DFT (PBEsol) predicts that B4 MgSe has a hole effective mass (harmonic mean over directions) of 0.483 m_e. rSCAN gives beta-cristobalite SiO2 (No. 122) (+2% equibiaxial strain in (001)) a hole effective mass (harmonic mean over directions) of 2.695 m_e, an E(ε) − E(0) of 0.291 meV per atom and an average in-plane normal stress (+ tensile, − compressive) of 0.797 GPa. mBJ gives beta-NaN3 (pressure: 7.5 GPa) a hole effective mass (harmonic mean over directions) of 2.124 m_e. DFT (r2SCAN) gives B2NP (P3m1) (+1.5% biaxial strain in the (0001) plane) a hole effective mass (harmonic mean over directions) of 0.314 m_e. DFT (r2SCAN) gives tetragonal AlB2N2P (No. 119) (-1.2% equibiaxial strain in (001)) a hole effective mass (harmonic mean over directions) of 0.364 m_e. revTPSS gives 3C-SiC (-3.6% equibiaxial strain in (001)) a hole effective mass (harmonic mean over directions) of 0.530 m_e, an E(ε) − E(0) of 38.89 meV per atom and an average in-plane normal stress (+ tensile, − compressive) of -17.53 GPa. Experimentally, unstrained SiC (3C, F-43m) has a hole mass of 0.45 m_e. PBE+D3(BJ) predicts that cubic BAs (No. 216) has a hole effective mass (harmonic mean over directions) of 0.236 m_e. TPSS predicts that wurtzite AlSb (No. 186) has a hole effective mass (harmonic mean over directions) of 0.226 m_e. In experiments on AlSb (F-43m), the hole mass is 0.4 m_e (mean value). DFT (PBE) predicts that tetragonal TiSi2C3 (No. 119) (+2% equibiaxial strain in (001)) has a hole effective mass (harmonic mean over directions) of 0.758 m_e, an E(ε) − E(0) of 8.692 meV per atom and an average in-plane normal stress (+ tensile, − compressive) of 6.199 GPa. AM05 predicts that InAlP2 (P-4m2) (on the lattice of GaAlP2) has a hole effective mass (harmonic mean over directions) of 0.280 m_e. DFT (r2SCAN) predicts that rock salt CaSe (No. 225) has a hole effective mass (harmonic mean over directions) of 0.436 m_e. DFT (PBE) gives tetragonal ordered ZnS0.5Te0.5 (No. 115) a hole effective mass (harmonic mean over directions) of 0.244 m_e. DFT (PBEsol) predicts that tetragonal ordered Cd0.5Zn0.5S (No. 115) has a hole effective mass (harmonic mean over directions) of 0.316 m_e, a G_VRH of 24.27 GPa, a VRH-averaged elastic modulus E of 65.24 GPa, a C11 of 108.5 GPa and a C12 of 37.94 GPa. DFT-LDA gives AlBPSb (P3m1) a hole effective mass (harmonic mean over directions) of 0.295 m_e. DFT (PBEsol) predicts that cubic ordered BaSe0.25S0.75 (No. 221) has a hole effective mass (harmonic mean over directions) of 0.501 m_e, a G_VRH of 25.19 GPa, a VRH-averaged elastic modulus E of 63.66 GPa, a highest Γ-point phonon frequency of the simulation cell of 161.5 cm^-1, a ΔE_mix vs. Fm-3m BaS and Fm-3m BaSe of 9.603 meV per atom and a Voigt-Reuss-Hill Poisson ratio ν_VRH of 0.264. DFT-LDA gives B1 BaTe a hole effective mass (harmonic mean over directions) of 0.353 m_e.